Simulation summary

Formula, Space group, System, Functional, Remark, Result
Heusler MnFe2Ge, -, "(110) facet, 7.9 Å thick film", DFT-HSE06, -, net spin moment 2.3 μB per atom
Sc4Ga3Si, Pmm2, "Sb substituting for Si, 1 in 4", DFT-HSE06, -, ΔE_sub -0.1 eV
Sc4TiSb5, "I4/mmm, tetragonal", -, PBEsol+DMFT, -, maximum long-time d-shell magnetic moment in the paramagnetic phase 0.390 μB; largest instantaneous d-shell magnetic moment 1.655 μB; m*/m_band 1.252
In2Al3Sb5, "I-4m2, tetragonal", "neutral vacancy on the Al sublattice (site 2 of 2), 30 atoms per supercell", DFT-HSE06, -, computed max. energy gap near EF 1.010 eV; computed HOMO-LUMO gap 0.000 eV
Al5PSb4, I-4, "(100) surface, 9.5 Å film", DFT-HSE06, doubtful: it includes the strain energy of another functional's geometry, surface energy γ 1.1 J/m²
PdNiCu2, "R-3m, rhombohedral", "(11-20) facet, 3.9 Å thick film", PBEsol+SOC, -, computed energy gap 0.0 eV
Nb2Pt2Se3STe4, -, free-standing 2D crystal, DFT-r2SCAN, "doubtful: the cells may differ in a second way, such as a distortion that only some of them made, so their differences needn't come from the stated change", mean Se–neighbor distance (3 nearest neighbors) 2.603 Å; mean S–neighbor distance (3 nearest neighbors) 2.428 Å
Ti2CoAl2, "I4mm, tetragonal", "neutral vacancy on the Al sublattice (4-fold site), 25-atom supercell, referenced to the pure elements", PET-OMat-S (machine-learned potential), -, E_form 2.9 eV
Pb4SSeTe2, C2/m, "(010) surface, 4.4 Å film", DFT-r2SCAN, -, ionization energy 4.9 eV
V4AlC2P, "P-6m2, hexagonal", "(11-20) facet, 4.4 Å thick film", DFT-r2SCAN, -, density of states N(E) averaged over approximately EF ± 0.2 eV 0.594 states/eV per atom
MgZrRh, Pnma, -, DFT-PBEsol, -, density of states N(E) averaged over approximately EF ± 0.4 eV 0.611 states/eV per atom
Hf3ZrCN2, "R3m, rhombohedral", "(11-20) facet, 4.8 Å thick film", DFT-PBEsol, -, work function 3.4 eV
Ba2Ca7Se3Te6, "Cm, monoclinic", -, DFT (LDA), doubtful, electron band mass 0.34 m_e
ZrNi2Al5, "I4/mmm, tetragonal", "Zr-site W, 1 in every 5 substituted", DFT-PBEsol, -, ΔE_sub 2.1 eV
Ga5N3Se2S, "Pmm2, orthorhombic", -, PET-OMAD-S (machine-learned potential), -, incompressibility 100 GPa
Ti5Co6Ni, "Immm, orthorhombic", "(001) facet, 5.9 Å thick film", DFT-HSE06, -, density of states N(E) averaged over approximately EF ± 0.2 eV 0.719 states/eV per atom